{"formula": "RbMgZnBO3Br2", "sg": "R3", "xc": "PBEsol", "shear modulus (Hill average) [GPa]": 12.34, "Young's modulus (Hill average) [GPa]": 32.84, "elastic constant C11 [GPa]": 82.22, "elastic constant C12 [GPa]": 33.57, "elastic constant C13 [GPa]": 18.94}